[PET-OMat-S (machine-learned potential)] CInN3Zr3 (space group P4/mmm): mixing energy relative to In4CN3 and Zr4CN3 in the Pm-3m structure = 68.77 meV/atom